HSE06 run on Nb2CN (Cmc2_1), (1 1 0)-oriented surface, 8.2 Å thick layer finished: calculated band gap E_g = 0.00 eV
r²SCAN run on Ca3Cu4Ga4 (I-42m), Al-for-Ga substitution (Al_Ga), substituted fraction x = 1/12 finished: DOS within ~0.4 eV of E_F = 0.438 states/eV per atom
r²SCAN run on InN (F-43m), Pd substituting for In, 1 in 16 finished: lattice parameter a = 4.991 Å, avg. dopant–NN distance (4 neighbors) = 2.139 Å, ΔV_atom/V_atom = -0.490 %
PBEsol run on rock-salt SnSe (Fm-3m), (110) surface, 6.3 Å film finished: nearest-neighbor distance averaged over all atoms = 2.891 Å, film thickness t from the outermost nuclear positions = 3.983 Å, minimum distance between any two atoms = 2.887 Å
PET-OMat-S (machine-learned potential) run on Ti2FeIr (P4/mmm), (1 1 0)-oriented surface, 8.4 Å thick layer finished: γ_surf = 2.04 J/m²
optB88-vdW run on HfZr3Se6Te2 (P3m1), P-for-Se substitution (P_Se) (site 2 of 6), substituted fraction x = 1/18 finished: DOS within ~0.4 eV of E_F = 0.196 states/eV per atom
r2SCAN+rVV10 run on MnPbTeO6 (P312), (11-20)-oriented surface, 10.2 Å thick layer (remark: not the ground state) finished: electron affinity (EA) = 5.17 eV
sX-LDA run on FrSeO2F (P2_1/m), (0 1 0)-oriented surface, 16.5 Å thick layer finished: IP = 7.60 eV
DD-r2SCANH run on ferroelectric RDP (rubidium dihydrogen orthophosphate), N-for-O substitution (N_O) (next to 1 H and 1 P), substituted fraction x = 1/16 finished: calculated HOMO-LUMO energy gap ΔE_HL = 7.102 eV, total magnetic moment per cell = 1 Bohr magnetons, largest atomic spin magnetic moment = 0.309 Bohr magnetons
MACE-MPA-0 (machine-learned potential) run on Sc2Mn2Ga2C (C2/m) (remark: without LO-TO splitting) finished: highest-frequency Γ mode without LO–TO splitting = 599 cm-1
HSE06 run on La5YAs6 (C2/m) finished: DOS within ~0.4 eV of E_F = 0.059 states/eV per atom
r²SCAN run on B2 IrAl (Pm-3m), Sc substituting for Ir, 3.12% Sc finished: lattice parameter a = 3.003 Å, avg. dopant–NN distance (8 neighbors) = 2.699 Å, ΔV_atom/V_atom = 0.940 %
r²SCAN run on HfPt9Sn2 (P4/mmm), Au-for-Pt substitution (Au_Pt) (site 3 of 4), substituted fraction x = 1/36 finished: lattice parameter a = 4.022 Å, c-axis lattice parameter = 12.09 Å, avg. dopant–NN distance (12 neighbors) = 2.876 Å, ΔV_atom/V_atom = 0.353 %
mBEEF run on Mg2AlBiO6 (R3), neutral vacant O site (Vac_O) (site 2 of 2), 40-atom host supercell, chemical potentials taken from the elemental phases (remark: doubtful: it includes the strain energy of another functional's geometry) finished: ΔE_f = 2.07 eV
HSE06 run on Ag2AlGaS2Te2 (C2) finished: ρ_calc = 5.062 g/cm^3, nearest-neighbor distance averaged over all atoms = 2.457 Å, lattice parameter a = 8.634 Å, unit-cell edge length b = 11.13 Å, c-axis lattice parameter = 5.926 Å, conventional-cell β = 133.3 deg
r²SCAN run on bismuth scandium oxide (R3c) finished: hole effective mass (harmonic mean over directions) = 1.843 m_e